Simulation summary

compound & space group & case & functional & remark & surface energy [J/m2] \\
\hline
(0 1 0) monoclinic ordered TiSi0.5Ge0.5 surface & C2/m, #12 & 3.7 Å thick film & DFT-LDA & doubtful: it includes the strain energy of another functional's geometry & 2.09 \\